Relaxed structures from a DFT study of NbSi2 (P6222); C40 structure, in tension along [10-10]

They can include metastable forms, forms that only their symmetry keeps from distorting, and reference structures, such as a clean host or a free molecule. Many lattices were held, and may come from another functional.

The crystal (NbSi2), relaxed in r2SCAN with its tensile strain held at 1% and its other strains free:
{"group": "C222", "cell": {"a": 4.789, "b": 8.389, "c": 6.569}, "sites": [["Nb", "2d", 0, 0, 0.5], ["Nb", "4k", 0.25, 0.25, 0.1662], ["Si", "4h", 0, 0.342, 0.5], ["Si", "8l", 0.2376, 0.4212, 0.8335]]}

The crystal (NbSi2), relaxed in r2SCAN with its tensile strain held at 2.5% and its other strains free:
{"group": "C222", "cell": {"a": 4.779, "b": 8.514, "c": 6.554}, "sites": [["Nb", "2c", 0, 0.5, 0.5], ["Nb", "4k", 0.25, 0.25, 0.8345], ["Si", "4h", 0, 0.1576, 0.5], ["Si", "8l", 0.2377, 0.0783, 0.1662]]}

The crystal (NbSi2), relaxed in r2SCAN with its tensile strain held at 5% and its other strains free:
{"group": "C222", "cell": {"a": 4.761, "b": 8.721, "c": 6.531}, "sites": [["Nb", "2d", 0, 0, 0.5], ["Nb", "4k", 0.25, 0.25, 0.1644], ["Si", "4h", 0, 0.3434, 0.5], ["Si", "8l", 0.2381, 0.4221, 0.8341]]}

The crystal (NbSi2), relaxed in r2SCAN with its tensile strain held at 7.5% and its other strains free:
{"group": "C222", "cell": {"a": 4.741, "b": 8.929, "c": 6.512}, "sites": [["Nb", "2c", 0, 0.5, 0.5], ["Nb", "4k", 0.25, 0.25, 0.8364], ["Si", "4h", 0, 0.1552, 0.5], ["Si", "8l", 0.2386, 0.078, 0.1655]]}

The crystal (NbSi2), relaxed in r2SCAN with its tensile strain held at 10% and its other strains free:
{"group": "C222", "cell": {"a": 4.722, "b": 9.137, "c": 6.492}, "sites": [["Nb", "2c", 0, 0.5, 0.5], ["Nb", "4k", 0.25, 0.25, 0.8367], ["Si", "4h", 0, 0.153, 0.5], ["Si", "8l", 0.2395, 0.0787, 0.165]]}

The crystal (NbSi2), relaxed in r2SCAN with its tensile strain held at 12.5% and its other strains free:
{"group": "C222", "cell": {"a": 4.703, "b": 9.344, "c": 6.469}, "sites": [["Nb", "2d", 0, 0, 0.5], ["Nb", "4k", 0.25, 0.25, 0.1632], ["Si", "4h", 0, 0.3499, 0.5], ["Si", "8l", 0.2407, 0.4201, 0.8355]]}

The crystal (NbSi2), relaxed in r2SCAN with its tensile strain held at 17.5% and its other strains free:
{"group": "C222", "cell": {"a": 4.688, "b": 9.76, "c": 6.396}, "sites": [["Nb", "2c", 0, 0.5, 0.5], ["Nb", "4k", 0.25, 0.25, 0.8348], ["Si", "4h", 0, 0.1406, 0.5], ["Si", "8l", 0.2473, 0.0867, 0.1626]]}

The crystal (NbSi2), relaxed in r2SCAN with its tensile strain held at 15% and its other strains free:
{"group": "C222", "cell": {"a": 4.692, "b": 9.552, "c": 6.437}, "sites": [["Nb", "2c", 0, 0.5, 0.5], ["Nb", "4k", 0.25, 0.25, 0.8362], ["Si", "4h", 0, 0.1456, 0.5], ["Si", "8l", 0.2432, 0.0825, 0.1636]]}

The crystal (NbSi2), relaxed in r2SCAN with its tensile strain held at 20% and its other strains free:
{"group": "C222", "cell": {"a": 4.727, "b": 9.967, "c": 6.323}, "sites": [["Nb", "2d", 0, 0, 0.5], ["Nb", "4k", 0.25, 0.25, 0.1738], ["Si", "4h", 0, 0.3698, 0.5], ["Si", "8l", 0.2381, 0.1034, 0.8355]]}

The crystal (NbSi2), relaxed in PBEsol with its tensile strain held at 1% and its other strains free:
{"group": "C222", "cell": {"a": 4.763, "b": 8.345, "c": 6.565}, "sites": [["Nb", "2c", 0, 0.5, 0.5], ["Nb", "4k", 0.25, 0.25, 0.8338], ["Si", "4h", 0, 0.1594, 0.5], ["Si", "8l", 0.2394, 0.0794, 0.1664]]}

The crystal (NbSi2), relaxed in PBEsol with its tensile strain held at 2.5% and its other strains free:
{"group": "C222", "cell": {"a": 4.752, "b": 8.469, "c": 6.55}, "sites": [["Nb", "2d", 0, 0, 0.5], ["Nb", "4k", 0.25, 0.25, 0.1655], ["Si", "4h", 0, 0.341, 0.5], ["Si", "8l", 0.2395, 0.421, 0.8338]]}

The crystal (NbSi2), relaxed in PBEsol with its tensile strain held at 5% and its other strains free:
{"group": "C222", "cell": {"a": 4.733, "b": 8.676, "c": 6.526}, "sites": [["Nb", "2d", 0, 0, 0.5], ["Nb", "4k", 0.25, 0.25, 0.1643], ["Si", "4h", 0, 0.3417, 0.5], ["Si", "8l", 0.2398, 0.4214, 0.8341]]}

The crystal (NbSi2), relaxed in PBEsol with its tensile strain held at 7.5% and its other strains free:
{"group": "C222", "cell": {"a": 4.713, "b": 8.882, "c": 6.504}, "sites": [["Nb", "2d", 0, 0, 0.5], ["Nb", "4k", 0.25, 0.25, 0.1634], ["Si", "4h", 0, 0.3428, 0.5], ["Si", "8l", 0.2403, 0.4213, 0.8345]]}

The crystal (NbSi2), relaxed in PBEsol with its tensile strain held at 10% and its other strains free:
{"group": "C222", "cell": {"a": 4.691, "b": 9.089, "c": 6.483}, "sites": [["Nb", "2d", 0, 0, 0.5], ["Nb", "4k", 0.25, 0.25, 0.1629], ["Si", "4h", 0, 0.3444, 0.5], ["Si", "8l", 0.2411, 0.4206, 0.8349]]}

The crystal (NbSi2), relaxed in PBEsol with its tensile strain held at 12.5% and its other strains free:
{"group": "C222", "cell": {"a": 4.67, "b": 9.295, "c": 6.461}, "sites": [["Nb", "2d", 0, 0, 0.5], ["Nb", "4k", 0.25, 0.25, 0.1627], ["Si", "4h", 0, 0.347, 0.5], ["Si", "8l", 0.2425, 0.419, 0.8354]]}

The crystal (NbSi2), relaxed in PBEsol with its tensile strain held at 15% and its other strains free:
{"group": "C222", "cell": {"a": 4.654, "b": 9.502, "c": 6.435}, "sites": [["Nb", "2d", 0, 0, 0.5], ["Nb", "4k", 0.25, 0.25, 0.1628], ["Si", "4h", 0, 0.35, 0.5], ["Si", "8l", 0.2442, 0.4174, 0.8359]]}

The crystal (NbSi2), relaxed in PBEsol with its tensile strain held at 20% and its other strains free:
{"group": "C222", "cell": {"a": 4.647, "b": 9.915, "c": 6.343}, "sites": [["Nb", "2c", 0, 0.5, 0.5], ["Nb", "4k", 0.25, 0.25, 0.8339], ["Si", "4h", 0, 0.1389, 0.5], ["Si", "8l", 0.2472, 0.4084, 0.162]]}

The crystal (NbSi2), relaxed in PBEsol with its tensile strain held at 18.75% and its other strains free:
{"group": "C222", "cell": {"a": 4.646, "b": 9.812, "c": 6.37}, "sites": [["Nb", "2d", 0, 0, 0.5], ["Nb", "4k", 0.25, 0.25, 0.1649], ["Si", "4h", 0, 0.3578, 0.5], ["Si", "8l", 0.2499, 0.0888, 0.8374]]}

The crystal (NbSi2), relaxed in PBEsol with its tensile strain held at 17.5% and its other strains free:
{"group": "C222", "cell": {"a": 4.647, "b": 9.709, "c": 6.394}, "sites": [["Nb", "2d", 0, 0, 0.5], ["Nb", "4k", 0.25, 0.25, 0.164], ["Si", "4h", 0, 0.3552, 0.5], ["Si", "8l", 0.248, 0.4136, 0.8369]]}

The crystal (NbSi2), relaxed in PBEsol with its tensile strain held at 16.43% and its other strains free:
{"group": "C222", "cell": {"a": 4.65, "b": 9.62, "c": 6.412}, "sites": [["Nb", "2d", 0, 0, 0.5], ["Nb", "4k", 0.25, 0.25, 0.1633], ["Si", "4h", 0, 0.3528, 0.5], ["Si", "8l", 0.2461, 0.4154, 0.8364]]}

The crystal (NbSi2), relaxed in RPBE with its tensile strain held at 1% and its other strains free:
{"group": "C222", "cell": {"a": 4.825, "b": 8.453, "c": 6.628}, "sites": [["Nb", "2d", 0, 0, 0.5], ["Nb", "4k", 0.25, 0.25, 0.1662], ["Si", "4h", 0, 0.3412, 0.5], ["Si", "8l", 0.2386, 0.4209, 0.8335]]}

The crystal (NbSi2), relaxed in RPBE with its tensile strain held at 2.5% and its other strains free:
{"group": "C222", "cell": {"a": 4.814, "b": 8.579, "c": 6.613}, "sites": [["Nb", "2d", 0, 0, 0.5], ["Nb", "4k", 0.25, 0.25, 0.1655], ["Si", "4h", 0, 0.3416, 0.5], ["Si", "8l", 0.2387, 0.4213, 0.8338]]}

The crystal (NbSi2), relaxed in RPBE with its tensile strain held at 5% and its other strains free:
{"group": "C222", "cell": {"a": 4.796, "b": 8.788, "c": 6.589}, "sites": [["Nb", "2d", 0, 0, 0.5], ["Nb", "4k", 0.25, 0.25, 0.1644], ["Si", "4h", 0, 0.3424, 0.5], ["Si", "8l", 0.2391, 0.4216, 0.8341]]}

The crystal (NbSi2), relaxed in RPBE with its tensile strain held at 7.5% and its other strains free:
{"group": "C222", "cell": {"a": 4.775, "b": 8.997, "c": 6.569}, "sites": [["Nb", "2d", 0, 0, 0.5], ["Nb", "4k", 0.25, 0.25, 0.1635], ["Si", "4h", 0, 0.3437, 0.5], ["Si", "8l", 0.2397, 0.4214, 0.8344]]}

The crystal (NbSi2), relaxed in RPBE with its tensile strain held at 10% and its other strains free:
{"group": "C222", "cell": {"a": 4.755, "b": 9.206, "c": 6.547}, "sites": [["Nb", "2c", 0, 0.5, 0.5], ["Nb", "4k", 0.25, 0.25, 0.8369], ["Si", "4h", 0, 0.1546, 0.5], ["Si", "8l", 0.2405, 0.0793, 0.1652]]}

The crystal (NbSi2), relaxed in RPBE with its tensile strain held at 12.5% and its other strains free:
{"group": "C222", "cell": {"a": 4.735, "b": 9.416, "c": 6.526}, "sites": [["Nb", "2d", 0, 0, 0.5], ["Nb", "4k", 0.25, 0.25, 0.1631], ["Si", "4h", 0, 0.3485, 0.5], ["Si", "8l", 0.2421, 0.4189, 0.8353]]}

The crystal (NbSi2), relaxed in RPBE with its tensile strain held at 17.5% and its other strains free:
{"group": "C222", "cell": {"a": 4.718, "b": 9.834, "c": 6.453}, "sites": [["Nb", "2c", 0, 0.5, 0.5], ["Nb", "4k", 0.25, 0.25, 0.835], ["Si", "4h", 0, 0.1422, 0.5], ["Si", "8l", 0.2485, 0.0874, 0.163]]}

The crystal (NbSi2), relaxed in RPBE with its tensile strain held at 20% and its other strains free:
{"group": "C222", "cell": {"a": 4.729, "b": 10.043, "c": 6.391}, "sites": [["Nb", "2d", 0, 0, 0.5], ["Nb", "4k", 0.25, 0.25, 0.1684], ["Si", "4h", 0, 0.3653, 0.5], ["Si", "8l", 0.2439, 0.094, 0.8382]]}

The crystal (NbSi2), relaxed in RPBE with its tensile strain held at 15% and its other strains free:
{"group": "C222", "cell": {"a": 4.723, "b": 9.625, "c": 6.494}, "sites": [["Nb", "2d", 0, 0, 0.5], ["Nb", "4k", 0.25, 0.25, 0.1636], ["Si", "4h", 0, 0.3526, 0.5], ["Si", "8l", 0.2445, 0.4167, 0.8361]]}
